DFT results

| Crystal | System | Theory | Remark | Surface formation energy [J/m²] |
|---|---|---|---|---|
| (0001) surface of wurtzite (P63mc) GaN | with water at a chemical potential of -1.5 eV from a free molecule's energy at 0 K, lowest termination found, mean of both sides, with OH⁻ added on the polarization's positive face and H⁺ added on its negative one | r2SCAN+rVV10 | this method missed its lab check | 1.35 |